Simulation summary

Calculations on the reaction O-H* + Mo(NtBu)2(NMe2)2 → O-Mo(NtBu)2(NMe2)* + HNMe2 (Mo(NtBu)2(NMe2)2 = bis(tert-butylimido)bis(dimethylamido)molybdenum) at a full inhibitor layer of acetic acid (bound by AcOH + OH* → C2H3O2* + H2O; 3.4 per nm²) on amorphous SiO$_2$ with 4.1×10¹⁴ OH/cm² (1.45 nm² supercell) with rev-vdW-DF2//r2SCAN+rVV10 (remark: not checked against measurements; an unconfirmed saddle; one patch of a glass that a learned potential made; the slab has a lower form) yield an apparent activation energy relative to the separated reactants of -0.08 eV and a barrier height measured from the adsorbed state of 0.69 eV.